Computed values

compound, symmetry, method, heat of formation [eV/atom]
Hf4GaC2Se, P-6m2, r²SCAN, -1.06
Hg2MoO6Se, "Pbcm, orthorhombic", r²SCAN, -1.21
Ag2Au2GaMg, "Pmc21, orthorhombic", r²SCAN, -0.24
Br6CrNa2Tl, "R3, rhombohedral", r²SCAN+U+rVV10, -1.25